DFT results

crystal; symmetry; method; result; experiment
β-Dy2B4O9; -; HSE06; "density 6.20 g/cm³; energy above competing phases 30 meV/atom"; -
Cs2NiPdF6; Fm-3m; r2SCAN+U; "density 5.79 g/cm³; energy above competing phases 18 meV/atom"; -
CaCd2P2; P-3m1; PBE; "density 4.77 g/cm³; energy above competing phases -80 meV/atom; cohesive energy 2.67 eV/atom"; density 4.87 g/cm³ (CaAl2Si2 type, X-ray density, X-ray diffraction)
ZnNiMn2O6; R3, No. 146; PBE; "density 5.62 g/cm³; energy above competing phases 16 meV/atom; cohesive energy 4.70 eV/atom"; -